Task: estimate the r2SCAN+rVV10 result for CrF6 (No. 148).
Answer: density 3.27 g/cm³, energy above competing phases -77 meV/atom and cohesive energy 3.47 eV/atom

Q: What does r2SCAN+rVV10 give for Sc3Be2Si2As (No. 187)?
A: The density is 3.57 g/cm³, the energy above competing phases is 86 meV/atom, the cohesive energy is 4.94 eV/atom and the states at Fermi level is 0.39 per eV per atom.

Q: What does r2SCAN+U give for SrNdCrO4 (I4mm)?
A: The density is 6.35 g/cm³ and the energy above competing phases is -16 meV/atom.

Task: estimate the r2SCAN meta-GGA result for Li3B7O12 (P-1).
Answer: density 2.32 g/cm³, energy above competing phases -6 meV/atom and cohesive energy 6.33 eV/atom

Q: What does r2SCAN meta-GGA give for LaNi2Al5 (No. 71)?
A: The density is 4.78 g/cm³, the energy above competing phases is -33 meV/atom, the cohesive energy is 4.54 eV/atom and the states at Fermi level is 0.31 per eV per atom.

Q: What does r2SCAN+rVV10 give for PdPt2In2Ga (Cmmm)?
A: The density is 11.35 g/cm³, the energy above competing phases is 115 meV/atom, the cohesive energy is 4.69 eV/atom and the states at Fermi level is 0.25 per eV per atom.

Task: estimate the r2SCAN meta-GGA result for ZrZnInAl (Pmmm).
Answer: density 6.75 g/cm³, energy above competing phases 30 meV/atom and states at Fermi level 0.25 per eV per atom

Q: What does r2SCAN meta-GGA give for Na2HgO2 (No. 139)?
A: The density is 6.00 g/cm³.

Q: What does r2SCAN meta-GGA give for LaFe6Co6B6 (No. 166)?
A: The density is 7.50 g/cm³, the energy above competing phases is 135 meV/atom, the cohesive energy is 5.36 eV/atom and the states at Fermi level is 0.64 per eV per atom.

Task: estimate the r2SCAN+rVV10 result for SiNI (No. 29).
Answer: density 4.44 g/cm³, energy above competing phases 86 meV/atom and cohesive energy 4.55 eV/atom

Q: What does r2SCAN meta-GGA give for K3BN2 (No. 167)?
A: The density is 2.26 g/cm³, the energy above competing phases is -51 meV/atom and the cohesive energy is 3.61 eV/atom.

Q: What does r2SCAN+rVV10 give for Na2SrPb (No. 194)?
A: The density is 4.04 g/cm³, the energy above competing phases is 66 meV/atom, the cohesive energy is 2.16 eV/atom and the states at Fermi level is 0.02 per eV per atom.